Computed values

DFT-HSE06 predicts that trigonal Nb<sub>2</sub>Cr<sub>2</sub>C<sub>3</sub>Si (space group P3m1, no. 156) has a density of states within about 0.4 eV of the Fermi energy of 0.258 states/eV per atom, a spin polarisation of the electronic states near the Fermi level of 15.90 % and a max. atomic spin moment m<sub>s</sub> of 2.578 Bohr magnetons.
DFT-r2SCAN gives a neutral Sn-on-Te antisite (SnTe) (next to 1 Ag, 2 In and 3 Sn) in monoclinic InSn<sub>2</sub>AgTe<sub>4</sub> (space group P2/m, no. 10) (32-site supercell) a density of states within about 0.4 eV of the Fermi energy of 0.350 states/eV per atom.
DFT-PBEsol gives a substitutional Zr impurity at the Pt site (ZrPt) (10-fold site) in orthorhombic Pt<sub>3</sub>Ge<sub>2</sub> (space group Cmcm, no. 63) (1 of 18 replaced) a density of states within about 0.4 eV of the Fermi energy of 0.384 states/eV per atom.
DFT-r2SCAN predicts that a neutral Al interstitial in Ca2IrPt3Al4 (space group P-4m2) (30-atom cell) has a density of states within about 0.4 eV of the Fermi energy of 0.389 states/eV per atom.
DFT-HSE06 gives a neutral W-on-Ti antisite in HfWTi2O8 (space group C2/m) (36-atom cell) a density of states within about 0.4 eV of the Fermi energy of 0.115 states/eV per atom, a spin polarisation of the electronic states near the Fermi level of 99.12 %, a net spin magnetization integrated over the cell of 8 Bohr magnetons and a max. atomic spin moment m<sub>s</sub> of 0.914 Bohr magnetons.
DFT-HSE06 predicts that a neutral Zr-on-Hf antisite (ZrHf) in tetragonal Zr<sub>6</sub>HfMg (space group P4/mmm, no. 123) (32-site supercell) has a density of states within about 0.4 eV of the Fermi energy of 0.949 states/eV per atom.
DFT-r2SCAN predicts that a substitutional Sc impurity at the Zr site (ScZr) (next to 5 Rh and 3 Ru) in trigonal Rh<sub>2</sub>RuZr<sub>3</sub> (space group P-3m1, no. 164) (1 of 18 replaced) has a density of states within about 0.4 eV of the Fermi energy of 0.801 states/eV per atom.
WC predicts that tetragonal Au<sub>3</sub>Pd<sub>12</sub>Mo (space group P4/mmm, no. 123) has a density of states within about 0.4 eV of the Fermi energy of 1.077 states/eV per atom.
DFT-PBEsol predicts that a substitutional Ga impurity at the In site (GaIn) in cubic In<sub>2</sub>Pt (space group Fm-3m, no. 225) (6.25% Ga substitution) has a density of states within about 0.4 eV of the Fermi energy of 0.415 states/eV per atom.
SOGGA predicts that a neutral Au interstitial in Au4In7Bi (space group P-43m) (24-atom cell) has a density of states within about 0.4 eV of the Fermi energy of 0.346 states/eV per atom.
LAK gives a neutral Ag-on-Al antisite (AgAl) in cubic AlCuAgSc (space group F-43m, no. 216) (32-site supercell) a density of states within about 0.4 eV of the Fermi energy of 0.398 states/eV per atom.
DFT-PBEsol predicts that a substitutional Mo impurity at the Ru site (MoRu) (site 5 of 5) in trigonal Ni<sub>3</sub>Ir<sub>2</sub>Ru<sub>5</sub> (space group P3m1, no. 156) (20% Mo substitution) has a density of states within about 0.4 eV of the Fermi energy of 1.160 states/eV per atom, a spin polarisation of the electronic states near the Fermi level of -22.20 %, a net spin magnetization integrated over the cell of 1.676 Bohr magnetons and a max. atomic spin moment m<sub>s</sub> of 0.651 Bohr magnetons.